Simulation summary

compound & space group & functional & density of states N(E) averaged over approximately E_F ± 0.2 eV [states/eV per atom] \\
\hline
La2Sc3 & R-3m & TM & 1.240 \\